First-principles data

Compound; Symmetry; Method; Formation energy referenced to the P4/nmm phases of CaCuAs and CaCuSb [meV per atom]
ordered CaCuSb0.5As0.5; Imma; DFT-HSE06; 14.72